DFT results

crystal	case	functional	remark	mean surface-adsorbate S-Si bond length [Å]	mean Q$_{Bader}$ of a molecule's largest adsorbed fragment [e]	change in surface dipole moment per simulation cell from the uninhibited surface (positive when its positive end faces outward) [e Å]
amorphous SiO$_2$ surface bearing 4.1 OH groups per nm²	full inhibitor layer of hexanethiol (bound by HexSH + OH* → C6H13S* + H2O), 1.45 nm² cell, 3.4 molecules per nm²	r²SCAN+rVV10	one patch of a glass that a learned potential made; the full layer is unfavourable at 200 °C and 100 Pa; the slab has a lower form; this layer may not form	2.11	-0.69	0.63
amorphous Si$_3$N$_4$ surface with 4.3 NH$_2$ nm⁻² and 4.3 NH nm⁻²	inhibitor layer of benzenethiol (bound by PhSH + NH2* → C6H5S* + NH3), 1.16 nm² cell, 0.9 molecules per nm²	r²SCAN+rVV10	one patch of a glass that a learned potential made; the slab has a lower form; this layer may not form	2.19	-0.74	-0.22